HSE06 on r2SCAN geometries run on GaAs (F-43m), Fe on Ga's site at the perfect screw dislocation, Burgers vector 1/2⟨110⟩, line along ⟨110⟩, core structure: glide set, reconstructed with a double period, one defect per 16.0 Å of line (remark: the same calculation in r2SCAN missed its lab check in Si) finished: defect–dislocation interaction energy, attraction counted as positive, Fermi energy 0.17 eV above the valence band edge = 0.79 eV, defect–dislocation interaction energy, attraction counted as positive, Fermi energy 1.16 eV above the valence band edge = 0.49 eV
r²SCAN run on cubic Si (Fd-3m, No. 227), As interstitial at the perfect screw dislocation, Burgers vector 1/2⟨110⟩, line along ⟨110⟩, core structure: glide set, reconstructed with a double period, one defect per 15.4 Å of line (remark: this method missed its lab check) finished: segregation energy from the bulk (charge state 0) to the dislocation core (charge state -1), Fermi level at mid-gap, sign chosen so that positive means attraction = 3.45 eV, defect–dislocation interaction energy at defect charge q = -1, with attraction counted as positive = 3.58 eV